{"formula": "CsZnSb", "sg": "P63/mmc", "xc": "hybrid DFT (HSE06)", "calculated band gap [eV]": 1.1}
{"formula": "Fe2ZnGaAl4", "sg": "Cmmm", "xc": "DFT (r2SCAN)", "remark": "the magnetic order is undecided", "net spin moment [μB/atom]": 0.0}
{"formula": "Mn2CoNiSb2", "sg": "P-4m2", "xc": "DFT (r2SCAN)", "density [g/cm3]": 7.76, "formation energy with respect to competing phases [meV/atom]": 25, "cohesive energy (E_coh) [eV atom⁻¹]": 3.75, "DOS(E_F) [per eV per atom]": 0.43}
{"formula": "YScPd", "sg": "P-62m", "xc": "DFT (r2SCAN)", "Pd Bader charge [e]": -2.82}